{"formula": "CaMg2CdTe3Se", "sg": "P1", "xc": "HSE06", "energy per atom referenced to the Immm atomic arrangement [meV atom⁻¹]": -3.380}
{"formula": "orthorhombic Br3In2Na", "sg": "Immm, No. 71", "case": "Imm2 ordering", "xc": "SCAN", "remark": "doubtful: it includes the strain energy of another functional's geometry", "energy per atom referenced to the Immm atomic arrangement [meV atom⁻¹]": -0.001}
{"formula": "BaSr2O3", "sg": "Immm", "case": "Imm2 order", "xc": "rigid-ion Morse (force field)", "energy per atom referenced to the Immm atomic arrangement [meV atom⁻¹]": 0.000}
{"formula": "orthorhombic In2La2MgZn", "sg": "Cmcm, No. 63", "xc": "HSE06", "remark": "doubtful: it includes the strain energy of another functional's geometry", "energy per atom referenced to the Immm atomic arrangement [meV atom⁻¹]": 10.99}
{"formula": "orthorhombic S2SeY2", "sg": "Imm2, No. 44", "xc": "HSE03", "remark": "doubtful: it includes the strain energy of another functional's geometry", "energy per atom referenced to the Immm atomic arrangement [meV atom⁻¹]": 32.64}
{"formula": "Ru2CuAl6", "sg": "C2/m", "case": "C2/m order", "xc": "OFR2", "remark": "doubtful: it includes the strain energy of another functional's geometry", "energy per atom referenced to the Immm atomic arrangement [meV atom⁻¹]": -1.704}
{"formula": "monoclinic GeSe3Sn2", "sg": "C2/c, No. 15", "xc": "MS1", "remark": "doubtful: it includes the strain energy of another functional's geometry", "energy per atom referenced to the Immm atomic arrangement [meV atom⁻¹]": -0.286}
{"formula": "monoclinic Ba2O3Sr", "sg": "C2/m, No. 12", "case": "C2 ordering", "xc": "LDA", "remark": "doubtful: it includes the strain energy of another functional's geometry", "energy per atom referenced to the Immm atomic arrangement [meV atom⁻¹]": -1.334}
{"formula": "Al3P2As", "sg": "C2/c", "xc": "LDA", "remark": "doubtful: it includes the strain energy of another functional's geometry", "energy per atom referenced to the Immm atomic arrangement [meV atom⁻¹]": 0.414}
{"formula": "Ca2CdO3", "sg": "C2/c", "xc": "LDA", "remark": "doubtful: it includes the strain energy of another functional's geometry", "energy per atom referenced to the Immm atomic arrangement [meV atom⁻¹]": 0.321}
{"formula": "monoclinic Li2O3Ru", "sg": "C2/m, No. 12", "case": "C2 ordering, 50% unlike pairs", "xc": "MACE-MPA-0 (machine-learned potential)", "remark": "doubtful: it relaxed to a cell whose proportions differ from the given one's by over 8%", "energy per atom referenced to the Immm atomic arrangement [meV atom⁻¹]": -18.30}
{"formula": "monoclinic GeLa3S2", "sg": "C2/m, No. 12", "case": "C2/m ordering", "xc": "HSE06", "remark": "doubtful: it includes the strain energy of another functional's geometry", "energy per atom referenced to the Immm atomic arrangement [meV atom⁻¹]": 9.322}
{"formula": "monoclinic Ca2SrTe3", "sg": "C2/m, No. 12", "case": "C2/m ordering", "xc": "HSE06", "energy per atom referenced to the Immm atomic arrangement [meV atom⁻¹]": -2.542}
{"formula": "HfV2C2", "sg": "Imm2", "xc": "RPA@r2SCAN", "energy per atom referenced to the Immm atomic arrangement [meV atom⁻¹]": 154.9}
{"formula": "Cs2YbBrCl3", "sg": "Cmmm", "xc": "r2SCAN", "energy per atom referenced to the Immm atomic arrangement [meV atom⁻¹]": -33.14}
{"formula": "triclinic Au2Ba3OSr", "sg": "P1, No. 1", "xc": "PBEsol", "remark": "doubtful", "energy per atom referenced to the Immm atomic arrangement [meV atom⁻¹]": 8.942}
{"formula": "orthorhombic HfO8SiSn2", "sg": "Pmmn, No. 59", "xc": "SevenNet-0 (machine-learned potential)", "remark": "doubtful: a label or description may not fit the structure that was computed", "energy per atom referenced to the Immm atomic arrangement [meV atom⁻¹]": -9.285}
{"formula": "monoclinic HfLa6Sc2", "sg": "C2/m, No. 12", "case": "C2/m ordering, 33% unlike pairs", "xc": "r2SCAN-L", "remark": "doubtful: it includes the strain energy of another functional's geometry", "energy per atom referenced to the Immm atomic arrangement [meV atom⁻¹]": -2.862}